First-principles data

GdTm(PO4)2 (I-4m2) was studied in r2SCAN meta-GGA, where its net moment without the 4f moments of Tm equals 7 μB per formula unit and its magnetisation without the 4f moments of Tm equals 0.57 T. Within r2SCAN+rVV10, Rb3Ce2TmS6 (C2/m) is found to have a net moment without the 4f moments of Tm of 0.00 μB per formula unit. TmYb2(BO3)2 (C2/m) was studied in r2SCAN meta-GGA, where its net moment without the 4f moments of Tm equals 0.00 μB per formula unit.